{"compound": "TaNbN₂", "space_group": "Imm2", "method": "LDA", "density of electronic states g(E) within roughly 0.2 eV on either side of the Fermi level [states/eV per atom]": 0.077}
{"compound": "(112̄0)-oriented TaW₂MoN₄ surface", "space_group": "P3m1", "system": "7.2 Å thick", "method": "r²SCAN", "density of electronic states g(E) within roughly 0.2 eV on either side of the Fermi level [states/eV per atom]": 0.550}
{"compound": "TiNbN₂", "space_group": "P6̄m2", "method": "PBE", "density of electronic states g(E) within roughly 0.2 eV on either side of the Fermi level [states/eV per atom]": 0.475, "average band velocity magnitude at EF [10⁵ m/s]": 3.567, "modulus of rigidity (Hill average) [GPa]": 159.5, "VRH-averaged elastic modulus E [GPa]": 404.7, "C11 [GPa]": 551.1, "C12 [GPa]": 175.0}
{"compound": "MnO₂", "system": "(100) film, ~9 Å thick, outermost O replaced by Se", "method": "r²SCAN", "density of electronic states g(E) within roughly 0.2 eV on either side of the Fermi level [states/eV per atom]": 0.296, "spin polarization near EF [%]": 80.40, "maximum local spin moment [Bohr magnetons]": 2.693}
{"compound": "VSe₂", "space_group": "P3̄m1", "method": "LDA", "density of electronic states g(E) within roughly 0.2 eV on either side of the Fermi level [states/eV per atom]": 0.806, "average band velocity magnitude at EF [10⁵ m/s]": 2.957}
{"compound": "(110)-oriented δ′-Ti₂N surface", "space_group": "I4₁/amd", "system": "5.8 Å thick", "method": "PBE", "density of electronic states g(E) within roughly 0.2 eV on either side of the Fermi level [states/eV per atom]": 0.982}
{"compound": "InAs", "system": "(001) film, about 14 Å thick, with P for the outermost As", "method": "LDA", "density of electronic states g(E) within roughly 0.2 eV on either side of the Fermi level [states/eV per atom]": 0.634}
{"compound": "(001)-oriented rock-salt NbC surface", "system": "9.0 Å thick", "method": "PBE", "density of electronic states g(E) within roughly 0.2 eV on either side of the Fermi level [states/eV per atom]": 0.408}